Simulation summary

rhombohedral Y₃Ag₃SnS₈ (R3̄m); r²SCAN+SOC (remark: The undoped crystal's own electrons and holes change the coefficient by 10 μV/K or more up to 10¹⁹ per cm³ at 600 K and up to 10²⁰ at 900 K, and the second set's often at heavier doping and lower temperature too. Those values, of which some even have their sign reversed, hang on the gap, and on giving electrons and holes the same relaxation time. r2SCAN usually makes a gap too narrow. HSE06 gives these bands a gap of 1.05 eV); S (undoped, τ ∝ 1/DOS, 300 K): -628 uV/K; S (undoped, τ ∝ 1/DOS, 600 K): -329 uV/K; S (undoped, τ ∝ 1/DOS, 900 K): -242 uV/K
TaCoGe (Pnma); r²SCAN+SOC (remark: The undoped crystal's own electrons and holes change the coefficient by 10 μV/K or more up to 10²¹ per cm³ at 300 K, up to 10²¹ at 600 K and up to 10²¹ at 900 K, and the second set's often at heavier doping and lower temperature too. Those values, of which some even have their sign reversed, hang on the overlap, and on giving electrons and holes the same relaxation time. HSE06 gives these bands no gap); S (undoped, τ ∝ 1/DOS, 300 K): -47 uV/K; S (undoped, τ ∝ 1/DOS, 600 K): -46 uV/K; S (undoped, τ ∝ 1/DOS, 900 K): -33 uV/K
rhombohedral ZnInAsSe (R3m); r²SCAN+SOC (remark: The undoped crystal's own electrons and holes change the coefficient by 10 μV/K or more up to 10¹⁹ per cm³ at 900 K, and the second set's often at heavier doping and lower temperature too. Those values hang on the gap, and on giving electrons and holes the same relaxation time. r2SCAN usually makes a gap too narrow. HSE06 gives these bands a gap of 0.90 eV); S (undoped, τ ∝ 1/DOS, 300 K): -894 uV/K; S (undoped, τ ∝ 1/DOS, 600 K): -461 uV/K; S (undoped, τ ∝ 1/DOS, 900 K): -306 uV/K
chalcopyrite ZnSiAs₂; HSE06+SOC; S (undoped, τ ∝ 1/DOS, 900 K): 114 uV/K